First-principles data

[PBE0-D3(BJ)/SMD//B3LYP-D4] the aqueous cleavage of the Si-N bond of SiF3-NHSi(OH)3 (a cluster model of silicon nitride) by OH⁻, 3 further explicit waters, etchant at 1 mol/L, associative path (remark: this method missed its lab check; ωB97M-V's Si-N barriers are far below those from measured etch rates): maximum Gibbs energy rise from the reactants or any minimum to a later transition state at 25 °C = 61.2 kJ/mol, common logarithm of the transition-state theory (TST) rate per bond per second in 1 molar etchant at 25 °C = 2.1
[ωB97M-V/C-PCM//B3LYP-D4] Si–N bond cleavage in Si(OH)₃-NHBH₂ (a cluster model of SiBN) by H₃PO₄ in aqueous solution, 3 further explicit waters, etchant at 1 mol/L, an alternative to the lowest path found, associative path (remark: this method missed its lab check; ωB97M-V's Si-N barriers are far below those from measured etch rates): maximum Gibbs energy rise from the reactants or any minimum to a later transition state at 25 °C = 110.8 kJ/mol
[ωB97M-V/C-PCM//B3LYP-D4] NH₃-facilitated splitting of the Si–N linkage of Si(NH₂)₂(OH)-NHSiH₃ (a molecular model of silicon nitride) by water in aqueous media, 3 further explicit waters, etchant at 1 mol/L, associative path (remark: this method missed its lab check; ωB97M-V's Si-N barriers are far below those from measured etch rates): maximum Gibbs energy rise from the reactants or any minimum to a later transition state at 25 °C = 69.3 kJ/mol, common logarithm of the transition-state theory (TST) rate per bond per second in 1 molar etchant at 25 °C = 0.7
[ωB97M-V/SMD//B3LYP-D4] Si–N bond cleavage in Si(NH₂)F₂-N(SiH₃)₂ (silicon nitride cluster model) via acid hydrolysis with aqueous H₃O⁺, 3 further explicit waters, etchant at 1 mol/L, associative path (remark: this method missed its lab check; ωB97M-V's Si-N barriers are far below those from measured etch rates): maximum Gibbs energy rise from the reactants or any minimum to a later transition state at 25 °C = 35.9 kJ/mol, common logarithm of the transition-state theory (TST) rate per bond per second in 1 molar etchant at 25 °C = 6.5, base-10 logarithm of the second-order rate constant per bond in L/(mol·s) from the Eyring equation at 25 °C and infinite dilution = 6.5